trigonal Mg6Pd2Cu intermetallic (space group P-3m1, no. 164) by vdW-DF3-opt2 -> calculated E_gap 0.00 eV
tetragonal Cr4BC (space group I422, no. 97) by r2SCAN-L -> calculated E_gap 0.00 eV